Simulation summary

Formula; Case; Method; Remark; Segregation energy from the sixth atomic layer to the fourth atomic layer (negative if favourable) [eV]
hydrogen-terminated GaN(0001) surface; neutral Sb atom on N's site, three-quarters of the surface atoms H-terminated, A = 1.05 nm² per cell; ωB97M-V//r2SCAN+rVV10; "r2SCAN+rVV10 missed its lab check; includes a rearrangement of the surface"; -0.53